HSE06+D3(BJ) predicts that WSTe in Pm has a maximum phonon frequency at Γ (simulation cell) of 422.2 cm^-1.
PET-OMat-S (machine-learned potential) predicts that Ag$_3$PtLa$_2$ in Pmm2 has a maximum phonon frequency at Γ (simulation cell) of 164.3 cm^-1.
r²SCAN predicts that AgLi$_3$Ge$_2$O$_6$ in P2$_1$ has a maximum phonon frequency at Γ (simulation cell) of 826.8 cm^-1.
MACE-MPA-0+D3(BJ) (machine-learned potential) predicts that AlInAg$_2$S$_2$Se$_2$ in C2 has a maximum phonon frequency at Γ (simulation cell) of 427.3 cm^-1.
PBEsol predicts that WS$_3$ in P4/nmm has a maximum phonon frequency at Γ (simulation cell) of 536.6 cm^-1.
PET-OMat-S (machine-learned potential) gives WMo$_5$ in Cmmm a maximum phonon frequency at Γ (simulation cell) of 242.7 cm^-1.
r2SCAN+D3(BJ) gives TiTeS2 in Pmn21 a maximum phonon frequency at Γ (simulation cell) of 374.9 cm^-1 and an energy of mixing ΔE$_{mix}$ (reference states: TiS$_3$ and TiTe$_3$, both in space group P21/m) of -12.51 meV per atom.
HSE06 predicts that GeCSi$_6$ in Pm has a maximum phonon frequency at Γ (simulation cell) of 705.5 cm^-1 and an energy of mixing ΔE$_{mix}$ (reference states: GeSi$_3$ and CSi$_3$, both in space group P2/m) of 15.74 meV per atom.
r²SCAN predicts that AuK$_3$S$_2$ in R-3c has a maximum phonon frequency at Γ (simulation cell) of 344.1 cm^-1.
r²SCAN predicts that Sn$_5$GeSi$_4$C$_2$ in Cm has a maximum phonon frequency at Γ (simulation cell) of 788.8 cm^-1 and an energy of mixing ΔE$_{mix}$ (reference states: Ge$_3$Si$_2$C and Sn$_3$Si$_2$C, both in space group Imm2) of 50.68 meV per atom.
r²SCAN gives NbTaSrCa$_2$BaO$_9$ in P3m1 a maximum phonon frequency at Γ (simulation cell) of 880.1 cm^-1.
MACE-MPA-0 (machine-learned potential) predicts that tetragonal WO$_3$ in P4/ncc (+2% biaxial strain in the (001) plane) has a maximum phonon frequency at Γ (simulation cell) of 1014 cm^-1, a strain energy per atom of 11.53 meV per atom and a mean in-plane stress (negative in compression) of 7.537 GPa.
PET-OMat-S (machine-learned potential) gives Mn3HgTe4 in P1 (-3% uniaxial strain along [010]) a maximum phonon frequency at Γ (simulation cell) of 180.6 cm^-1.
HSE06 gives NbFePb$_2$O$_6$ in Fm-3m (remark: not the ground state) a maximum phonon frequency at Γ (simulation cell) of 835.5 cm^-1.
SevenNet-0 (machine-learned potential) predicts that CuSnSb in F-43m has a maximum phonon frequency at Γ (simulation cell) of 100.8 cm^-1.
r²SCAN gives Bi$_2$PtNiLa$_2$ in P-4m2 a maximum phonon frequency at Γ (simulation cell) of 156.2 cm^-1 and an energy of mixing ΔE$_{mix}$ (reference states: LaNiBi and LaPtBi, both in space group F-43m) of 10.55 meV per atom.